HSE12 run on VBiO3 in Pnma, (100) surface, 5.6 Å film (remark: doubtful: this k-mesh is coarse for a metal) finished: EA = 3.0 eV
r²SCAN run on CGe4Si11 in Cm, neutral vacant Si site (site 2 of 11), calculated in a cell of 32 atoms finished: electronic DOS in a window of about ±0.4 eV centered on the Fermi energy = 0.137 states/eV per atom
TM run on InN3ScY in P2/m, substitutional O on the N site (next to 3 In, 1 Sc and 2 Y), sublattice concentration 1/12 (remark: doubtful: it includes the strain energy of another functional's geometry) finished: substitution energy E_sub = -2.6 eV
r2SCAN+D3(BJ)-ATM run on CdSe3Zn2 in P31m, (10-10) surface plane, 6.1 Å thin film finished: EA = 3.6 eV